- monoclinic MoSTe (Cm, #8), atomically thin sheet, number of layers: 2: PBE+D3(BJ) cleavage energy 0.53 J m⁻²
- Ge2TeSe (Pmc21), sheet, 2 layers: vdW-DF-cx (remark: doubtful: the cells may differ in a second way, such as a distortion that only some of them made, so their differences needn't come from the stated change) IP 4.27 eV